DFT results

RuTi3CN3 in Pmm2
functional: LAK
electronic density of states near the Fermi level (within about 0.2 eV): 0.260 states/eV per atom

GaMg3N in Pm-3m
functional: LDA
electronic density of states near the Fermi level (within about 0.2 eV): 0.302 states/eV per atom
isotropic shear modulus μ (Hill approximation): 57.92 GPa
E_VRH: 139.8 GPa
elastic tensor component C11: 143.5 GPa
elastic tensor component C12: 47.56 GPa
elastic tensor component C44: 65.71 GPa

AlAu2 in Cmmm
functional: r2SCAN+D3(BJ)-ATM
electronic density of states near the Fermi level (within about 0.2 eV): 0.201 states/eV per atom

Cu5Au in P-62m
functional: r2SCAN
electronic density of states near the Fermi level (within about 0.2 eV): 0.299 states/eV per atom

Pt3YP in I4mm
functional: WC
electronic density of states near the Fermi level (within about 0.2 eV): 0.374 states/eV per atom

L12 Cu3Ag in Pm-3m
functional: r2SCAN
electronic density of states near the Fermi level (within about 0.2 eV): 0.298 states/eV per atom
intraband plasma frequency ωp (isotropic average): 8.556 eV
ρ0λ averaged over transport directions: 7.720 10⁻¹⁶ Ω m²

RhAl3 in Pm-3n
functional: SCAN
electronic density of states near the Fermi level (within about 0.2 eV): 0.152 states/eV per atom

antiperovskite AlLa3C
functional: rev-vdW-DF2
electronic density of states near the Fermi level (within about 0.2 eV): 0.716 states/eV per atom